## oxygen vacancy (V_O) close to the interface of arsenic-terminated In₀.₅Ga₀.₅As(001) with Al₂O₃, 1.3 Å into the amorphous Al2O3 from interface 2, the lower As-terminated (001) face of In0.5Ga0.5As against Al2O3, at a site bonded to 3 Al
TASK results
remark: one site in one model; one charge is only metastable; includes a wider rearrangement of the stack; not converged with the cell's size; a lower structure may be missing; the same calculation in HSE06 missed its lab check
+2/+1 trap level above the In₀.₅Ga₀.₅As valence band edge: 0.95 eV